ZrCdGa2 (#123)
functional: LDA
remark: doubtful
mean magnitude of the group velocity on the Fermi surface: 7.466 10⁵ m/s

YGaGe2 (#123)
functional: HSE
remark: doubtful
mean magnitude of the group velocity on the Fermi surface: 7.861 10⁵ m/s

Zr2CuGe (#123), same cell size and shape as Ti2CuGe
functional: rSCAN
remark: doubtful
mean magnitude of the group velocity on the Fermi surface: 3.924 10⁵ m/s

LaTiPd2 (#123), same cell size and shape as LaScPd2
functional: BEEF-vdW
remark: doubtful
mean magnitude of the group velocity on the Fermi surface: 2.674 10⁵ m/s

Sc2PtAg (#123)
functional: LDA
mean magnitude of the group velocity on the Fermi surface: 4.856 10⁵ m/s

Ca2InSn (P4/mmm)
functional: r²SCAN
remark: doubtful
mean magnitude of the group velocity on the Fermi surface: 7.361 10⁵ m/s

ScZrRh2 (#123)
functional: OFR2
remark: doubtful
mean magnitude of the group velocity on the Fermi surface: 3.708 10⁵ m/s

VZn (P21/m), on the lattice of VCu
functional: HSE
remark: doubtful
mean magnitude of the group velocity on the Fermi surface: 3.729 10⁵ m/s

titanium (#191), ε_[1-100] = -2.4%, uniaxial
functional: vdW-DF-cx
mean magnitude of the group velocity on the Fermi surface: 2.253 10⁵ m/s

Re3Ga (#225)
functional: r²SCAN-L
remark: doubtful
mean magnitude of the group velocity on the Fermi surface: 3.363 10⁵ m/s

lanthanum dibromide (#160), +2.4% (0001) biaxial strain, out-of-plane dimension fixed
functional: r²SCAN+D4
mean magnitude of the group velocity on the Fermi surface: 0.959 10⁵ m/s
total energy per atom referenced to zero strain: 7.573 meV per atom
half-trace of the in-plane stress tensor (compression negative): 1.389 GPa

ZrAuGa2 (#123)
functional: TM
remark: doubtful
mean magnitude of the group velocity on the Fermi surface: 6.445 10⁵ m/s

Sc2RuPt (#123)
functional: r²SCAN
remark: doubtful
mean magnitude of the group velocity on the Fermi surface: 5.495 10⁵ m/s

CuAg3 (#221), same cell size and shape as PdAg3
functional: HSE
remark: doubtful
mean magnitude of the group velocity on the Fermi surface: 10.60 10⁵ m/s

Zr2AuCu (#123)
functional: HISS
mean magnitude of the group velocity on the Fermi surface: 3.068 10⁵ m/s

Zr2TiAu (#123), same cell size and shape as Zr2TiCu
functional: GGA-PBEsol
remark: doubtful
mean magnitude of the group velocity on the Fermi surface: 2.761 10⁵ m/s